## Mg₂MoO₄ (P4₁22)
r2SCAN+U results
net magnetization: 0.00 μ_B/atom

## Cs₂TcBr₆ (Fm3̄m)
r2SCAN+rVV10 results
mean-field estimate of the ordering temperature: 16 K
Curie-Weiss temperature θCW: -47 K
spin-wave bandwidth: 5.4 meV
maximum magnon velocity v_max: 4.3 km/s

## Sc₂AlB₂ (Cmmm)
r2SCAN results
G-modulus: 119 GPa
tensile modulus: 273 GPa
Poisson's ratio: 0.15
ρ_calc: 3.41 g/cm^3
inverse volume compressibility: 127 GPa
universal anisotropy factor AU: 0.78

## Rb₂Pu₂ZrSe₆ (C2/m)
r2SCAN+rVV10 results
formation energy per atom: -1.75 eV/atom